DFT results

formula; system; method; remark; result
Al₂O₃/4H-SiC(0001) interface with one nearby Si atom replaced by C; in 4H-SiC, 0.6 Å from C-face Al₂O₃/4H-SiC(000-1) interface 2, site coordinated by 4 C; hybrid DFT (HSE06); "one site in one model; includes a wider rearrangement of the stack; not converged with the cell's size; this method missed its lab check"; effective correlation energy U (charge -1) 1.23 eV
N-on-O substitution close to the Al₂O₃/GaN(0001) heterointerface; 0.8 Å into amorphous Al₂O₃ from interface 1, Ga face (0001) of GaN against Al₂O₃, site bonded to 2 Al + 1 Ga; HISS; "one site in one model; the same calculation in HSE06 missed its lab check"; effective correlation energy U (charge 0) 0.74 eV
Mg on In's site near the interface of amorphous HfO2 on amorphous In3GaZn2O8; 1.1 Å into the amorphous In3GaZn2O8 from interface 2, at a site bonded to 6 O; hybrid DFT (HSE06); "one site in one model; involves a charge at which the stack's own anions bond to each other; not converged with the cell's size; this method missed its lab check"; effective correlation energy U (charge 0) -0.74 eV
substitutional Ga on an Hf site near the amorphous HfO₂/amorphous InGaZn₄O₇ interface; a-HfO₂ side, 6.0 Å from interface 2, site with 6 O nearest neighbors; TASK; "one site in one model; involves a charge at which the stack's own anions bond to each other; not converged with the cell's size; the same calculation in HSE06 missed its lab check"; effective correlation energy U (charge +2) 0.20 eV
H interstitial defect in the vicinity of the orthorhombic Hf₀.₅Zr₀.₅O₂(100)/a-Al₂O₃ interface; within amorphous Al₂O₃, 3.6 Å off interface 1, attached to 1 O in charge state q = +1, to 2 Al in charge state q = -1; TASK; "one site in one model; includes a wider rearrangement of the stack; the same calculation in HSE06 missed its lab check"; effective correlation energy U (charge 0) -3.53 eV
Si on C's site near the interface of nitrided SiO2 on the polar faces of 4H-SiC; 0.7 Å into the 4H-SiC from interface 1, the Si face, (0001), of 4H-SiC against nitrided SiO2, at a site bonded to 4 Si; DFT (r2SCAN); "one site in one model; includes a wider rearrangement of the stack; the same calculation in HSE06 missed its lab check"; effective correlation energy U (charge +1) 1.42 eV
interstitial H near the interface of HfO2 on GaAs(110); 5.4 Å into the amorphous HfO2 from interface 1, the upper (110) face of GaAs against HfO2, bonded to 1 O at charge +1, bonded to 2 Hf at charge -1; DFT (r2SCAN); "one site in one model; the H stays a proton, with its electrons on the stack's own atoms; the same calculation in HSE06 missed its lab check"; effective correlation energy U (charge 0) -2.97 eV
one N atom replacing one O atom in amorphous In-Zn oxide (In:Zn atomic ratio 5:1); O site, first coordination shell in the undefected structure: 3 In at 2.04, 2.07, 2.11 Å; hybrid DFT (HSE06); "a learned potential made the glass; not checked against measurements, and a related check on crystals missed; a single hole may be bound too weakly; one site in one model; includes a lasting rearrangement of the glass"; effective correlation energy U 0.00 eV
oxygen vacancy near the interface of (0001)-oriented GaN with Al₂SiO₅; 3.7 Å deep in amorphous Al₂SiO₅, from the N-face GaN(000-1) interface (no. 2), at a site with bonds to 1 Al and 1 Si; TASK; "one site in one model; includes a wider rearrangement of the stack; not converged with the cell's size; a lower structure may be missing; the same calculation in HSE06 missed its lab check"; effective correlation energy U (charge +1) -1.05 eV
a Ge vacancy near the interface of HfO2/SiO2 on Si0.5Ge0.5(001) strained to Si; 1.7 Å into the Si0.5Ge0.5 from interface 1, the upper (001) face of Si0.5Ge0.5 against SiO2, at a site bonded to 4 Si; HISS; "one site in one model; a nearby site is lower; a lower state of another sort isn't counted; includes a wider rearrangement of the stack; not converged with the cell's size; the same calculation in HSE06 missed its lab check"; effective correlation energy U (charge -1) 0.59 eV
near-interface O interstitial in GeO₂/Ge(001); 1.2 Å into the Ge from interface 1, bonded to 2 Ge at charge 0, bonded to 2 Ge at charge -2; hybrid DFT (HSE06); "one site in one model; its rebonding leaves an atom further out short of a bond; not converged with the cell's size; its depth differs with its charge; this method missed its lab check"; effective correlation energy U (charge -1) -1.10 eV
interstitial O near the interface of amorphous Al2O3 on amorphous SiO2; 0.9 Å into the amorphous Al2O3 from interface 2, bonded to 4 Al at charge +2, bonded to 4 Al at charge -2; HISS; "one site in one model; the defect moves or rebonds away from this site; a charge may be bound only by the small cell; the same calculation in HSE06 missed its lab check"; effective correlation energy U (charge -1) -0.78 eV